MoPd₂ (100) surface in Cmcm, slab thickness = 8.2 Å / HSE06 hybrid DFT / density of electronic states g(E) within roughly 0.2 eV on either side of the Fermi level: 0.707 states/eV per atom
La₃Ga₂Ge₄, film, in (001) orientation,, ~8 Å thick, indexed on the ordered crystal's axes, outermost Ga replaced by Sn / HSE06 hybrid DFT / density of electronic states g(E) within roughly 0.2 eV on either side of the Fermi level: 0.297 states/eV per atom
Co₇Cu (100) surface in Imm2, slab thickness = 6.1 Å / DFT (PBEsol) / work function Φ: 4.54 eV
PdAu₇ in Fm3̄m / WC / density of electronic states g(E) within roughly 0.4 eV on either side of the Fermi level: 0.304 states/eV per atom
NbCo₂Ga (110) surface in Fm3̄m, slab thickness = 6.2 Å / HSE06 hybrid DFT (remark: doubtful) / maximum site-projected spin moment: 1.724 μB
V₃Au₂ (110) surface in I4/mmm, slab thickness = 6.5 Å / DFT-LDA / work function Φ: 4.71 eV
KInCl₃ in R3̄ / HSE06 hybrid DFT / computed maximum gap around the Fermi energy: 3.315 eV / computed energy of the lowest unoccupied state relative to the highest occupied state: 3.315 eV
AsNbO₄ in P1̄, free-standing 2D crystal, 2 layers thick / rVV10 / hole eff. mass (directional harmonic avg.): 2.554 m0
SrBi₂O₄ in C2/m / rVV10 / computed maximum gap around the Fermi energy: 2.296 eV / computed energy of the lowest unoccupied state relative to the highest occupied state: 2.296 eV
CsIn₅S₈ in C2/m / rev-vdW-DF2 / computed maximum gap around the Fermi energy: 1.317 eV / computed energy of the lowest unoccupied state relative to the highest occupied state: 1.317 eV
Ti₈C₄N₃O in R3̄m, boron-on-carbon substitution (site 1 of 2), 1 of 8 replaced / HISS / density of electronic states g(E) within roughly 0.4 eV on either side of the Fermi level: 0.235 states/eV per atom
Cs₂AgPbBr₆ in I4/m / HSE06 hybrid DFT / computed electronic band gap: 0.00 eV
ScPd₄Ga₂Al (101̄0) surface in R3̄m, slab thickness = 6.3 Å / DFT (PBEsol) / work function Φ: 4.05 eV
MgZn₂SSe₂ in Cm / DFT (PBEsol) / G_VRH: 23.87 GPa / isotropic Young's modulus in the Voigt–Reuss–Hill (VRH) scheme: 63.47 GPa / VRH Poisson's ratio: 0.330 / polycrystalline longitudinal sound velocity: 4.695 km/s / transverse acoustic velocity vT in polycrystalline form: 2.367 km/s / Debye temperature from elastic constants: 280.2 K
MgSiO₃ post-perovskite in Cmcm, ruthenium-on-magnesium substitution, 1 of 12 replaced / HSE06 hybrid DFT / computed maximum gap around the Fermi energy: 4.168 eV / computed energy of the lowest unoccupied state relative to the highest occupied state: 4.168 eV [observed: undoped MgSiO3 (enstatite, Pbca): band gap = 8.8 eV (300 K, normal-incidence specular reflectance)]
BaPd₂Ga (112̄0) surface in P6₃/mmc, slab thickness = 8.8 Å / HSEsol / computed electronic band gap: 0.00 eV
Sr2HfTiO6 in I4/m / TASK (remark: doubtful) / average electron effective mass: 0.90 m0
TaNi₃ (0001) surface in R3̄m, slab thickness = 19.2 Å / r2SCAN meta-GGA / surface energy γ: 2.38 J/m2
TiSnSSe₃ in Pm, free-standing 2D crystal, 2 layers thick / r²SCAN+D3(BJ) / cleaving energy: 0.34 J/m2
SrPb3Ti4O12 in Amm2, neutral O interstitial, 40-atom cell, from the pure elements / AM05 (remark: doubtful: it includes the strain energy of another functional's geometry) / E_f: 1.31 eV
Mg2Pd3AuZn10 in Cm / DFT (PBEsol) / density of electronic states g(E) within roughly 0.4 eV on either side of the Fermi level: 0.293 states/eV per atom / ΔE_mix vs. Immm MgPd₂Zn₅ and Immm MgAu₂Zn₅: 0.201 meV/atom
Co3Cu4 in R3m, (11-20) surface, 6.2 Å film / r2SCAN meta-GGA / surface energy γ: 2.12 J/m2
LaB₈ in P6/mmm / WC / atomic volume: 15.1 A^3/atom
HfZr3Se8 in R-3m / DFT-LDA (remark: doubtful: it includes the strain energy of another functional's geometry) / ΔE_mix vs. R3̄m ZrSe₂ and R3̄m HfSe₂: 0.191 meV/atom